Calculated properties

## Cr (Im-3m)
LDA results
remark: doubtful
density of states within about 0.2 eV of the Fermi level: 0.678 states/eV per atom
mean Fermi velocity: 5.658 10⁵ m/s
shear modulus (Hill average): 137.0 GPa
Young's modulus (Hill average): 358.8 GPa
elastic constant C11: 585.4 GPa
elastic constant C12: 178.0 GPa
experiment: shear modulus = 115 GPa (293 K, isotropic aggregate), Young's modulus = 290 GPa (wire), C11 = 350 GPa (bcc), C12 = 70.2 GPa (bcc, 300 K)

## GaScP₂ (R-3m)
optB88-vdW results
density of states within about 0.2 eV of the Fermi level: 0.314 states/eV per atom
mean Fermi velocity: 4.656 10⁵ m/s

## SnPbCa₂O₆ (P4/mmm)
PBE results
density of states within about 0.2 eV of the Fermi level: 0.016 states/eV per atom

## CoPt2NiSi2 (R3m)
PBEsol results
density of states within about 0.2 eV of the Fermi level: 0.329 states/eV per atom